First-principles data

According to r²SCAN with HSE06 band edges, a Bi_In center in bixbyite indium(III) oxide (site 24d at 0.28 0 0.25) (remark: further charges may be stable) has a unpaired electrons (charge +2) of 0.00, a unpaired electrons (charge +1) of 1 and a unpaired electrons (charge 0) of 0.00.
According to r²SCAN with HSE06 band edges, interstitial Hf in HfSiO4 (I41/amd) has a unpaired electrons (charge +4) of 0.00, a unpaired electrons (charge +3) of 1, a unpaired electrons (charge +2) of 0.00, a unpaired electrons (charge +1) of 1, a unpaired electrons (charge 0) of 0.00 and a unpaired electrons (charge -2) of 0.00.